According to r2SCAN+rVV10, Sr4Bi6Se13 (P2_1/m) has a Bi–Se nearest-neighbor distance of 2.71 Å and a Sr–Se nearest-neighbor distance of 3.00 Å. At the r2SCAN level, NaLi3Pa4O12 (Im-3) shows a Li–O nearest-neighbor distance of 2.13 Å, a Pa–O nearest-neighbor distance of 2.18 Å and a Na–O nearest-neighbor distance of 2.89 Å. At the r2SCAN+U+rVV10 level, K2MoCl6 (C2/m) shows a Mo–Cl nearest-neighbor distance of 2.37 Å and a K–Cl nearest-neighbor distance of 3.18 Å. According to r2SCAN, CeCuSn (P63/mmc) has a Cu–Sn nearest-neighbor distance of 2.62 Å and a Ce–Cu nearest-neighbor distance of 3.33 Å. According to r2SCAN+rVV10, BaCu2BiSb (P4/nmm) has a Cu–Sb nearest-neighbor distance of 2.58 Å, a Cu–Bi nearest-neighbor distance of 2.80 Å and a Ba–Cu nearest-neighbor distance of 3.45 Å. According to r2SCAN+rVV10, Sb2O2S (P2_1/m) has a Sb–O nearest-neighbor distance of 1.99 Å and a Sb–S nearest-neighbor distance of 2.44 Å. According to r2SCAN+U, NaCu4F8 (C2/m) has a Cu–F nearest-neighbor distance of 1.96 Å and a Na–F nearest-neighbor distance of 2.34 Å. At the r2SCAN+rVV10 level, NaGe3SbTe5 (R3m) shows a Ge–Te nearest-neighbor distance of 2.86 Å, a Sb–Te nearest-neighbor distance of 3.05 Å and a Na–Te nearest-neighbor distance of 3.17 Å.